DFT results

| Compound | Case | Method | Remark | Result |
|---|---|---|---|---|
| dissociation of Al(N(CH3)2)2(Me-amd)* into Al(N(CH3)2)2* and Me-amd* on Al/Rh-terminated RhAl(110) | Me-amd: N,N'-dimethylacetamidinate | harmonic transition-state theory on rev-vdW-DF2 | this method missed its lab check on barriers; the barrier may be far too high, as the path may not begin at the reactant's lowest pose | log₁₀ of the forward rate constant k_f (s⁻¹) at 200 °C 9.7; log₁₀ of the forward rate constant k_f (s⁻¹) at 300 °C 10.4; log₁₀ of the forward rate constant k_f (s⁻¹) at 400 °C 11.0; 300 °C reverse rate constant per site at unit coverages, log10(k/s⁻¹) 7.8; log10 of the reactive sticking coefficient at 300 °C 0.0 |
| reaction Mo((CH3)3CN)2(N(CH3)2)2* → Mo((CH3)3CN)(N(CH3)2)2* + (CH3)3CN* on Mo(110) precovered with 3.4 N(CH3)2 per nm² | supercell area of 1.75 nm² | harmonic transition-state theory on rev-vdW-DF2 | this method missed its lab check on clean surfaces' barriers; may be too fast, as any rise to the separated fragments isn't counted | log₁₀ of the forward rate constant k_f (s⁻¹) at 200 °C -7.9; log₁₀ of the forward rate constant k_f (s⁻¹) at 300 °C -5.7; log₁₀ of the forward rate constant k_f (s⁻¹) at 400 °C -4.1; decadic logarithm of the reactive sticking coefficient at 300 °C in the absence of blocking by the layer -20.6 |
| reaction Hf(N(CH3)2)* → Hf* + N(CH3)2* on Si-terminated HfSi(210) (axes b < c < a) | - | harmonic transition-state theory on RPBE//rev-vdW-DF2 | - | log₁₀ of the forward rate constant k_f (s⁻¹) at 200 °C -1.3; log₁₀ of the forward rate constant k_f (s⁻¹) at 300 °C 1.3; log₁₀ of the forward rate constant k_f (s⁻¹) at 400 °C 3.1; 300 °C reverse rate constant per site at unit coverages, log10(k/s⁻¹) 7.8 |
| CHCH2CH2C(ads) → CCH2CH2C(ads) + H(ads) on the Ir(111) surface | - | harmonic transition-state theory on RPBE//rev-vdW-DF2 | the saddle has no imaginary mode on a rigid slab | log₁₀ of the forward rate constant k_f (s⁻¹) at 200 °C 13.0; log₁₀ of the forward rate constant k_f (s⁻¹) at 300 °C 13.1; log₁₀ of the forward rate constant k_f (s⁻¹) at 400 °C 13.1; 300 °C reverse rate constant per site at unit coverages, log10(k/s⁻¹) 6.7 |
| acac ligand fragmentation (acac* → CH3C(O)CHC(CH2)O* + H*) on Ru(0001) | acac: acetylacetonate | harmonic transition-state theory on r²SCAN+rVV10//rev-vdW-DF2 | the same calculation in rev-vdW-DF2 missed its lab check on barriers | log₁₀ of the forward rate constant k_f (s⁻¹) at 200 °C 13.0; log₁₀ of the forward rate constant k_f (s⁻¹) at 300 °C 13.1; log₁₀ of the forward rate constant k_f (s⁻¹) at 400 °C 13.1; 300 °C reverse rate constant per site at unit coverages, log10(k/s⁻¹) 5.7 |
| the reaction SiCl2N(C(CH3)(NCH(CH3)2))(CH(CH3)2)* → SiClN(C(CH3)(NCH(CH3)2))(CH(CH3)2)* + Cl* on Si-terminated CoSi2(111) | - | harmonic transition-state theory on RPBE//rev-vdW-DF2 | - | log₁₀ of the forward rate constant k_f (s⁻¹) at 200 °C 8.7; log₁₀ of the forward rate constant k_f (s⁻¹) at 300 °C 9.5; log₁₀ of the forward rate constant k_f (s⁻¹) at 400 °C 10.1; 300 °C reverse rate constant per site at unit coverages, log10(k/s⁻¹) 7.7 |
| reaction (Cp)* → cyclo[CCHCHCHCH]* + H* on Si-terminated C54-TiSi2(111) | - | harmonic transition-state theory on r²SCAN+rVV10//rev-vdW-DF2 | the same calculation in rev-vdW-DF2 missed its lab check on barriers; the surface itself rearranges | log₁₀ of the forward rate constant k_f (s⁻¹) at 200 °C 3.9; log₁₀ of the forward rate constant k_f (s⁻¹) at 300 °C 5.6; log₁₀ of the forward rate constant k_f (s⁻¹) at 400 °C 6.8; 300 °C reverse rate constant per site at unit coverages, log10(k/s⁻¹) 6.3 |
| NH* + O* → OH* + N* on the Si-terminated PtSi(011) surface (b < a < c) | - | harmonic transition-state theory on rev-vdW-DF2 | this method missed its lab check on barriers; the surface itself rearranges; the barrier may be too low, as DFT didn't follow the whole path | log10 of the forward rate constant in s⁻¹ at 200 °C, per site at unit coverages 2.1; log10 of the forward rate constant in s⁻¹ at 300 °C, per site at unit coverages 4.0; log10 of the forward rate constant in s⁻¹ at 400 °C, per site at unit coverages 5.4; 300 °C reverse rate constant per site at unit coverages, log10(k/s⁻¹) 5.2 |
| the reaction cyclo[CH2CHCHCHCHCH]* → C6H6* + H* on Cu(111) | - | harmonic transition-state theory on optB88-vdW//rev-vdW-DF2 | the same calculation in rev-vdW-DF2 missed its lab check on barriers | log₁₀ of the forward rate constant k_f (s⁻¹) at 200 °C 9.8; log₁₀ of the forward rate constant k_f (s⁻¹) at 300 °C 10.6; log₁₀ of the forward rate constant k_f (s⁻¹) at 400 °C 11.2; 300 °C reverse rate constant per site at unit coverages, log10(k/s⁻¹) 3.1 |
| Al(CH3)ClI* ⟶ Al(CH3)Cl* + I* at the Al-terminated (110) facet of γ-phase TiAl | - | harmonic transition-state theory on rev-vdW-DF2 | this method missed its lab check on barriers | log₁₀ of the forward rate constant k_f (s⁻¹) at 200 °C 12.1; log₁₀ of the forward rate constant k_f (s⁻¹) at 300 °C 12.1; log₁₀ of the forward rate constant k_f (s⁻¹) at 400 °C 12.1; 300 °C reverse rate constant per site at unit coverages, log10(k/s⁻¹) 11.9; log10 of the reactive sticking coefficient at 300 °C 0.0 |
| TiCl3(ads) → TiCl2(ads) + Cl(ads) on TiSi(210) (Si termination, b < c < a setting) | - | harmonic transition-state theory on RPBE//rev-vdW-DF2 | - | log₁₀ of the forward rate constant k_f (s⁻¹) at 200 °C 5.5; log₁₀ of the forward rate constant k_f (s⁻¹) at 300 °C 6.8; log₁₀ of the forward rate constant k_f (s⁻¹) at 400 °C 7.7; 300 °C reverse rate constant per site at unit coverages, log10(k/s⁻¹) 8.7 |
| CH3CH(CH3)OH(ads) → CH3C(CH3)OH(ads) + H(ads) on the W(110) surface | - | harmonic transition-state theory on optB88-vdW//rev-vdW-DF2 | the same calculation in rev-vdW-DF2 missed its lab check on barriers | log₁₀ of the forward rate constant k_f (s⁻¹) at 200 °C 3.7; log₁₀ of the forward rate constant k_f (s⁻¹) at 300 °C 5.2; log₁₀ of the forward rate constant k_f (s⁻¹) at 400 °C 6.3; 300 °C reverse rate constant per site at unit coverages, log10(k/s⁻¹) 2.9; log10 of the reactive sticking coefficient at 300 °C -2.2 |
| SiCl2(a) → SiCl(a) + Cl(a) on the Si-terminated (112) face of the tetragonal polymorph of MoSi2 | - | harmonic transition-state theory on rev-vdW-DF2 | this method missed its lab check on barriers | log₁₀ of the forward rate constant k_f (s⁻¹) at 200 °C 9.4; log₁₀ of the forward rate constant k_f (s⁻¹) at 300 °C 10.0; log₁₀ of the forward rate constant k_f (s⁻¹) at 400 °C 10.4; log10 of the reactive sticking coefficient at 300 °C 0.0 |
| the reaction Rh(cod)(Cp)* + O* → Rh(cyclo[CH2CH2CHCHCH2CHCHCH])(Cp)* + OH* on Rh(111) precovered with 7.6 O per nm² | 1.57 nm² cell, cod: 1,5-cyclooctadiene | harmonic transition-state theory on r²SCAN+rVV10//rev-vdW-DF2 | the same calculation in rev-vdW-DF2 missed its lab check on clean surfaces' barriers; the layer rearranges into a higher form than its reference, and a lower one may exist; the search may have missed a lower arrangement of the layer; the slab's lower magnetic state isn't used; may be too fast, as any rise to the separated fragments isn't counted | log10 of the forward rate constant in s⁻¹ at 200 °C, per site at unit coverages 4.4; log10 of the forward rate constant in s⁻¹ at 300 °C, per site at unit coverages 6.0; log10 of the forward rate constant in s⁻¹ at 400 °C, per site at unit coverages 7.1 |
| CH3Br* → CH3* + Br* on the Si-terminated TaSi2(10-12) surface | - | harmonic transition-state theory on RPBE//rev-vdW-DF2 | the reactant is unbound in this method, so this means little | log₁₀ of the forward rate constant k_f (s⁻¹) at 200 °C 1.8; log₁₀ of the forward rate constant k_f (s⁻¹) at 300 °C 3.8; log₁₀ of the forward rate constant k_f (s⁻¹) at 400 °C 5.1 |
| reaction Mo(NH2)Cp2* → Mo(NH2)(Cp)* + (Cp)* on Mo/N-terminated β-Mo2N(001) | - | harmonic transition-state theory on r²SCAN+rVV10//rev-vdW-DF2 | the same calculation in rev-vdW-DF2 missed its lab check on barriers | log₁₀ of the forward rate constant k_f (s⁻¹) at 200 °C 4.9; log₁₀ of the forward rate constant k_f (s⁻¹) at 300 °C 6.3; log₁₀ of the forward rate constant k_f (s⁻¹) at 400 °C 7.3; 300 °C reverse rate constant per site at unit coverages, log10(k/s⁻¹) -0.6 |
| Al(C2H5)Cl* → Al(C2H5)* + Cl* on the Al-terminated Al3Ti(110) surface | - | harmonic transition-state theory on RPBE//rev-vdW-DF2 | - | log₁₀ of the forward rate constant k_f (s⁻¹) at 200 °C 10.8; log₁₀ of the forward rate constant k_f (s⁻¹) at 300 °C 11.1; log₁₀ of the forward rate constant k_f (s⁻¹) at 400 °C 11.4; 300 °C reverse rate constant per site at unit coverages, log10(k/s⁻¹) 12.1 |
| the reaction Al(CH3O)* → Al* + CH3O* on Al-terminated Al3Ta(110) | - | harmonic transition-state theory on RPBE//rev-vdW-DF2 | no saddle, as the path falls straight to the products | log₁₀ of the forward rate constant k_f (s⁻¹) at 200 °C 9.8; log₁₀ of the forward rate constant k_f (s⁻¹) at 300 °C 10.4; log₁₀ of the forward rate constant k_f (s⁻¹) at 400 °C 10.8; 300 °C reverse rate constant per site at unit coverages, log10(k/s⁻¹) 6.8 |
| dissociation of Ni(CH3N(CH3)CH2CHN(CH3)CH3)Cl2* into NiCl2* and CH3N(CH3)CH2CHN(CH3)CH3* on Al/Ni-terminated NiAl(110) | - | harmonic transition-state theory on RPBE//rev-vdW-DF2 | the barrier may be far too high, as the path may not begin at the reactant's lowest pose | log₁₀ of the forward rate constant k_f (s⁻¹) at 200 °C 6.0; log₁₀ of the forward rate constant k_f (s⁻¹) at 300 °C 7.4; log₁₀ of the forward rate constant k_f (s⁻¹) at 400 °C 8.4; 300 °C reverse rate constant per site at unit coverages, log10(k/s⁻¹) 5.2 |
| dissociation of SiHN(C(CH3)(NCH(CH3)2))(CH(CH3)2)* into SiN(C(CH3)(NCH(CH3)2))(CH(CH3)2)* and H* on the Si-terminated NiSi2(111) surface | - | harmonic transition-state theory on r²SCAN+rVV10//rev-vdW-DF2 | the same calculation in rev-vdW-DF2 missed its lab check on barriers | log₁₀ of the forward rate constant k_f (s⁻¹) at 200 °C 8.9; log₁₀ of the forward rate constant k_f (s⁻¹) at 300 °C 9.6; log₁₀ of the forward rate constant k_f (s⁻¹) at 400 °C 10.0; 300 °C reverse rate constant per site at unit coverages, log10(k/s⁻¹) 8.1 |
| elementary step cyclo[C(CH2CH3)(SiCl3)CHCHCHCH]* → C5H4Et* + SiCl3* on IrSi(011) (Si termination, cell axes b < a < c) | - | harmonic transition-state theory on optB88-vdW//rev-vdW-DF2 | the same calculation in rev-vdW-DF2 missed its lab check on barriers; only an estimate, as no saddle converged | log₁₀ of the forward rate constant k_f (s⁻¹) at 200 °C -5.9; log₁₀ of the forward rate constant k_f (s⁻¹) at 300 °C -2.2; log₁₀ of the forward rate constant k_f (s⁻¹) at 400 °C 0.4; 300 °C reverse rate constant per site at unit coverages, log10(k/s⁻¹) -11.1; log10 of the reactive sticking coefficient at 300 °C -6.6 |
| reaction CNH* → NH* + C* on N-terminated ε-TaN(10-11) | - | harmonic transition-state theory on rev-vdW-DF2 | this method missed its lab check on barriers | log₁₀ of the forward rate constant k_f (s⁻¹) at 200 °C -1.7; log₁₀ of the forward rate constant k_f (s⁻¹) at 300 °C 0.9; log₁₀ of the forward rate constant k_f (s⁻¹) at 400 °C 2.8; 300 °C reverse rate constant per site at unit coverages, log10(k/s⁻¹) -3.9 |
| the reaction CH3CH(CH3)N* → CH3C(CH3)N* + H* on Ni/Si-terminated NiSi(111) | - | harmonic transition-state theory on rev-vdW-DF2 | this method missed its lab check on barriers | log₁₀ of the forward rate constant k_f (s⁻¹) at 200 °C 8.8; log₁₀ of the forward rate constant k_f (s⁻¹) at 300 °C 9.5; log₁₀ of the forward rate constant k_f (s⁻¹) at 400 °C 10.0; 300 °C reverse rate constant per site at unit coverages, log10(k/s⁻¹) 8.4 |
| surface step [AlH2(Me-amd)]_ads → [AlH2]_ads + [Me-amd]_ads on the Al/Ir-terminated (110) facet of IrAl | Me-amd: N,N'-dimethylacetamidinate | harmonic transition-state theory on rev-vdW-DF2 | this method missed its lab check on barriers; a bond is so stretched that an adsorbate may be little more than its pieces; the barrier may be far too high, as the path may not begin at the reactant's lowest pose; DFT didn't follow the whole path | log₁₀ of the forward rate constant k_f (s⁻¹) at 200 °C -8.5; log₁₀ of the forward rate constant k_f (s⁻¹) at 300 °C -5.3; log₁₀ of the forward rate constant k_f (s⁻¹) at 400 °C -3.0; 300 °C reverse rate constant per site at unit coverages, log10(k/s⁻¹) 4.7 |